Calculated properties

r2SCAN+D3(BJ) predicts that Sn5S7Se3 [P3m1] (P3m1 order with 20% unlike pairs) has an energy relative to the P3m1 order with 30% unlike pairs of 0.158 meV/atom.
r²SCAN predicts that W4S3Se5 [P3m1] (P3m1 order with 15% unlike pairs) (remark: doubtful: it includes the strain energy of another functional's geometry) has an energy relative to the P3m1 order with 30% unlike pairs of 1.399 meV/atom.